formula & symmetry & theory & remark & energy of mixing from GaAl2PAs2 and GaAl2PSb2 in the Cm structure [meV/atom] \\
\hline
GaAl2PSbAs & P1 & PBEsol+D3 & doubtful: it includes the strain energy of another functional's geometry & 8.265 \\